Within PBE, a (010) slab of Re1 Ti1 (approx. thickness: 9 Å, orientation: {110} (parent cubic basis)) is found to have a lattice constant a of 3.102 Å, a lattice constant b of 4.318 Å, a mean distance to the nearest neighbour of 2.639 Å and a height between the outermost atoms of 7.000 Å.